Simulation summary

1. low quartz (silica), complex of a C-for-Si substitution and an O self-interstitial, charge +1, spin 1/2, about C1 symmetry, nucleus: O with 1 O at 1.33 Å, part of the defect and with the most spin: DD-PBE0 on HSE06 geometries Fermi contact hyperfine coupling a_iso of ¹⁷O -62.3 MHz, ¹⁷O anisotropic HFCC A_aniso (A∥ = A_iso + 2A_aniso) -129 MHz, quadrupolar coupling constant χ of oxygen-17 20.8 MHz, spin density integrated over the atom's Voronoi cell 0.762 electrons
2. cubic yttrium oxide, vacancy on the O sublattice, charge +1, spin 1/2, about C1 symmetry, nucleus: O with 4 Y at 2.24 to 2.34 Å, 4.54 Å from the atom with the most spin: hybrid DFT (HSE06) Fermi contact hyperfine coupling a_iso of ¹⁷O -8.09 MHz, ¹⁷O anisotropic HFCC A_aniso (A∥ = A_iso + 2A_aniso) -2.22 MHz, quadrupolar coupling constant χ of oxygen-17 0.63 MHz, ηQ 0.66, spin density integrated over the atom's Voronoi cell 0.033 electrons, net s-electron spin within the atom's projector augmented-wave sphere 0.001 electrons
3. IGZO (P2/m), Zn-on-In antisite, Ga and Zn ordered in rows, charge +1, spin 1, on the In site with 6 O at a mean 2.19 Å, about Cs symmetry, nucleus: O with 2 Zn at 2.04 to 2.05 Å and 2 In at 2.16 to 2.22 Å, 2.61 Å from the atom with the most spin, mean of 2 alike: PBEsol on HSE06 geometries Fermi contact hyperfine coupling a_iso of ¹⁷O -6.53 MHz, ¹⁷O anisotropic HFCC A_aniso (A∥ = A_iso + 2A_aniso) -13.1 MHz, quadrupolar coupling constant χ of oxygen-17 -2.63 MHz, spin density integrated over the atom's Voronoi cell 0.197 electrons
4. Si2N2O (Cmc21), P on Si's site, charge -2, spin 1/2, about C1 symmetry, nucleus: O with 1 Si at 1.62 Å and 1 P at 1.63 Å, 1.63 Å from the atom with the most spin: r2SCAN on HSE06 geometries (remark: this charge is never the stable one; in a test radical the isotropic part was over 25% off the all-electron value) Fermi contact hyperfine coupling a_iso of ¹⁷O -12.9 MHz, ¹⁷O anisotropic HFCC A_aniso (A∥ = A_iso + 2A_aniso) -9.66 MHz
5. monoclinic hafnium oxide, W-for-Hf substitution, charge +1, spin 1/2, about C1 symmetry, nucleus: O with 1 W at 1.91 Å and 2 Hf at 2.15 to 2.19 Å, 1.91 Å from the atom with the most spin: hybrid DFT (HSE06) Fermi contact hyperfine coupling a_iso of ¹⁷O 3.65 MHz, ¹⁷O anisotropic HFCC A_aniso (A∥ = A_iso + 2A_aniso) -6.07 MHz, quadrupolar coupling constant χ of oxygen-17 2.67 MHz, ηQ 0.83, spin density integrated over the atom's Voronoi cell 0.030 electrons, net s-electron spin within the atom's projector augmented-wave sphere -0.001 electrons
6. monoclinic zirconia (P2_1/c), N interstitial, charge 0, spin 1/2, about C1 symmetry, nucleus: O with 3 Zr at 2.05 to 2.17 Å, 2.52 Å from the atom with the most spin: hybrid DFT (HSE06) (remark: this charge is never the stable one) Fermi contact hyperfine coupling a_iso of ¹⁷O -14.1 MHz, ¹⁷O anisotropic HFCC A_aniso (A∥ = A_iso + 2A_aniso) -8.15 MHz, quadrupolar coupling constant χ of oxygen-17 -0.81 MHz, ηQ 0.88, spin density integrated over the atom's Voronoi cell 0.046 electrons, net s-electron spin within the atom's projector augmented-wave sphere 0.002 electrons
7. θ-alumina, complex of a vacancy on the Al sublattice and a vacancy on the O sublattice, charge +2, spin 3/2, on the Al site with 4 O at a mean 1.77 Å and the O site with 3 Al at a mean 1.83 Å, about Cs symmetry, nucleus: O with 3 Al at 1.79 to 1.94 Å, 4.77 Å from the atom with the most spin, mean of 2 alike: PBEsol on HSE06 geometries (remark: the ground state is unsure) Fermi contact hyperfine coupling a_iso of ¹⁷O -6.65 MHz, ¹⁷O anisotropic HFCC A_aniso (A∥ = A_iso + 2A_aniso) -19.6 MHz, quadrupolar coupling constant χ of oxygen-17 -4.20 MHz, spin density integrated over the atom's Voronoi cell 0.375 electrons
8. hexagonal lanthanum oxide (P-3m1), complex of a H interstitial and an O self-interstitial, charge 0, spin 1/2, about Cs symmetry, nucleus: O with 4 La at 2.35 to 2.50 Å, 2.7 Å from the atom with the most spin: PBEsol on HSE06 geometries (remark: this charge is never the stable one) Fermi contact hyperfine coupling a_iso of ¹⁷O -1.72 MHz, ¹⁷O anisotropic HFCC A_aniso (A∥ = A_iso + 2A_aniso) -4.03 MHz, quadrupolar coupling constant χ of oxygen-17 -1.11 MHz, spin density integrated over the atom's Voronoi cell 0.025 electrons
9. bixbyite indium oxide (Ia-3), vacancy on the In sublattice, charge -2, spin 1/2, on the In site with 6 O at a mean 2.19 Å, about C1 symmetry, nucleus: O with 3 In at 2.20 to 2.28 Å, with the most spin: hybrid DFT (HSE06) (remark: this charge is never the stable one) Fermi contact hyperfine coupling a_iso of ¹⁷O -50.2 MHz, ¹⁷O anisotropic HFCC A_aniso (A∥ = A_iso + 2A_aniso) -125 MHz, quadrupolar coupling constant χ of oxygen-17 -14.0 MHz, ηQ 0.12, spin density integrated over the atom's Voronoi cell 0.858 electrons, net s-electron spin within the atom's projector augmented-wave sphere 0.013 electrons
10. wurtzite zinc oxide (P6_3mc), complex of a Li-for-Zn substitution and a vacancy on the Zn sublattice, charge -2, spin 1/2, about C1 symmetry, nucleus: O with 2 Zn at 1.97 Å and 1 Li at 1.98 Å, with the most spin: DD-PBE0 on HSE06 geometries Fermi contact hyperfine coupling a_iso of ¹⁷O -50.8 MHz, ¹⁷O anisotropic HFCC A_aniso (A∥ = A_iso + 2A_aniso) -132 MHz, quadrupolar coupling constant χ of oxygen-17 -14.5 MHz, spin density integrated over the atom's Voronoi cell 0.906 electrons
11. monoclinic gallium oxide, W-for-Ga substitution, charge +2, spin 1/2, on the Ga site with 6 O at a mean 2.00 Å, about Cs symmetry, nucleus: O with 1 W at 1.91 Å and 2 Ga at 1.93 Å, 1.91 Å from the atom with the most spin: PBEsol on HSE06 geometries Fermi contact hyperfine coupling a_iso of ¹⁷O 2.09 MHz, ¹⁷O anisotropic HFCC A_aniso (A∥ = A_iso + 2A_aniso) 1.59 MHz, quadrupolar coupling constant χ of oxygen-17 3.63 MHz, spin density integrated over the atom's Voronoi cell -0.004 electrons
12. ordered Hf0.5Zr0.5O2 (Pc), complex of a C-for-O substitution and a vacancy on the O sublattice, polar orthorhombic phase, Hf and Zr in alternate (001) planes, charge -1, spin 1/2, on the O site with 1 Hf and 2 Zr at a mean 2.11 Å and the O site with 2 Hf and 2 Zr at a mean 2.19 Å, about C1 symmetry, nucleus: O with 2 Zr at 2.13 to 2.18 Å and 2 Hf at 2.13 to 2.28 Å, 2.18 Å from the atom with the most spin: PBEsol on HSE06 geometries (remark: this charge is never the stable one) Fermi contact hyperfine coupling a_iso of ¹⁷O -16.4 MHz, ¹⁷O anisotropic HFCC A_aniso (A∥ = A_iso + 2A_aniso) -2.02 MHz, quadrupolar coupling constant χ of oxygen-17 -1.11 MHz, spin density integrated over the atom's Voronoi cell 0.016 electrons
13. tetragonal SrTiO3 (I4/mcm), vacancy of Sr next to interstitial H, charge 0, spin 1/2, about C1 symmetry, nucleus: O with 2 Ti at 1.88 to 1.98 Å and 3 Sr at 2.61 to 2.78 Å, 2.77 Å from the atom with the most spin: r2SCAN on HSE06 geometries (remark: this charge is never the stable one; some of the distortion may be the host's own; in a test radical the isotropic part was over 25% off the all-electron value) Fermi contact hyperfine coupling a_iso of ¹⁷O -7.34 MHz, ¹⁷O anisotropic HFCC A_aniso (A∥ = A_iso + 2A_aniso) -7.54 MHz
14. hafnium silicate (I4_1/amd), B-for-Si substitution, charge +1, spin 1, about C2v symmetry, nucleus: O with 1 Si at 1.63 Å and 2 Hf at 2.07 to 2.39 Å, 2.82 Å from the atom with the most spin, mean of 2 alike: r2SCAN on HSE06 geometries (remark: a lower, rearranged state exists; in a test radical the isotropic part was over 25% off the all-electron value) Fermi contact hyperfine coupling a_iso of ¹⁷O -5.04 MHz, ¹⁷O anisotropic HFCC A_aniso (A∥ = A_iso + 2A_aniso) -2.97 MHz
15. anatase titanium dioxide (I4_1/amd), vacancy on the Ti sublattice, charge 0, spin 1, about C1 symmetry, nucleus: O with 1 O at 1.21 Å and 2 Ti at 2.47 to 2.69 Å, 1.21 Å from the atom with the most spin: hybrid DFT (HSE06) (remark: the state is in doubt) Fermi contact hyperfine coupling a_iso of ¹⁷O -38.1 MHz, ¹⁷O anisotropic HFCC A_aniso (A∥ = A_iso + 2A_aniso) 42.1 MHz, quadrupolar coupling constant χ of oxygen-17 -9.12 MHz, ηQ 0.04, spin density integrated over the atom's Voronoi cell 0.894 electrons, net s-electron spin within the atom's projector augmented-wave sphere 0.014 electrons
16. diamond cubic Si (Fd-3m), Pt on Si's site next to interstitial O, charge +1, spin 1/2, about Cs symmetry, nucleus: O with 2 Si at 1.61 to 1.62 Å, part of the defect, 2.99 Å from the atom with the most spin: DD-PBE0 on HSE06 geometries (remark: probably depends on the cell's size) Fermi contact hyperfine coupling a_iso of ¹⁷O -11.5 MHz, ¹⁷O anisotropic HFCC A_aniso (A∥ = A_iso + 2A_aniso) -0.19 MHz, quadrupolar coupling constant χ of oxygen-17 -5.06 MHz, spin density integrated over the atom's Voronoi cell 0.007 electrons
17. rutile germanium dioxide, vacancy on the Ge sublattice, charge 0, spin 1, about Cs symmetry, nucleus: O with 3 Ge at 1.83 to 1.90 Å, 4.49 Å from the atom with the most spin, mean of 2 alike: hybrid DFT (HSE06) (remark: a lower, rearranged state exists; the state is in doubt; the ground state is unsure) Fermi contact hyperfine coupling a_iso of ¹⁷O -2.43 MHz, ¹⁷O anisotropic HFCC A_aniso (A∥ = A_iso + 2A_aniso) -0.76 MHz, quadrupolar coupling constant χ of oxygen-17 7.50 MHz, ηQ 0.16, spin density integrated over the atom's Voronoi cell 0.008 electrons, net s-electron spin within the atom's projector augmented-wave sphere 0.001 electrons
18. 4H-silicon carbide, complex of an As-for-Si substitution and an O-for-C substitution, 4H polytype, charge +2, spin 1/2, on the hexagonal site of C and the quasi-cubic site of Si, about Cs symmetry, nucleus: O with 3 Si at 1.84 to 1.85 Å, part of the defect, 2.56 Å from the atom with the most spin: DD-PBE0 on HSE06 geometries Fermi contact hyperfine coupling a_iso of ¹⁷O -107 MHz, ¹⁷O anisotropic HFCC A_aniso (A∥ = A_iso + 2A_aniso) -13.9 MHz, quadrupolar coupling constant χ of oxygen-17 5.93 MHz, spin density integrated over the atom's Voronoi cell 0.109 electrons
19. hexagonal gallium nitride, complex of an O-for-N substitution and a vacancy on the Ga sublattice, charge +1, spin 3/2, about Cs symmetry, nucleus: O with 3 Ga at 1.91 to 1.92 Å, part of the defect, 3.57 Å from the atom with the most spin: DD-PBE0 on HSE06 geometries (remark: a state with opposed spins is lower; the ground state is unsure) Fermi contact hyperfine coupling a_iso of ¹⁷O -0.84 MHz, ¹⁷O anisotropic HFCC A_aniso (A∥ = A_iso + 2A_aniso) -0.77 MHz, quadrupolar coupling constant χ of oxygen-17 5.10 MHz, spin density integrated over the atom's Voronoi cell 0.016 electrons